an uncharged 180° domain wall in an NbOI2-type monolayer of NbOCl2, at +2% strain along the metal-oxygen chain axis with the other axis held, started within a pair of chains, two walls per 4 cells
functional: DFT-LDA
remark: not checked against measurements; the wall may be at a saddle, and functionals differ widely
DW energy EDW (negative if the striped state is preferred): 0.96 meV/Å
wall width (from the steepest gradient between rows): 3.0 Å
peak polar displacement between the walls normalised to that of the uniformly polarised layer: 1

uncharged 180° domain wall in a CuInP2S6-type monolayer of CuInP2S6, at +4% biaxial strain, started between two rows of mobile ions, two walls per 2 cells
functional: DFT (PBEsol)
remark: not checked against measurements; the wall may be at a saddle, and functionals differ widely
DW energy EDW (negative if the striped state is preferred): -14.18 meV/Å
peak polar displacement between the walls normalised to that of the uniformly polarised layer: 1.04

uncharged 180° domain wall in an NbOI2-type monolayer of NbOBr2, at +4% strain along the metal-oxygen chain axis with the other axis held, started within a pair of chains, two walls per 2 cells
functional: DFT (PBEsol)
remark: not checked against measurements; the wall may be at a saddle, and functionals differ widely
DW energy EDW (negative if the striped state is preferred): 2.55 meV/Å
peak polar displacement between the walls normalised to that of the uniformly polarised layer: 0.99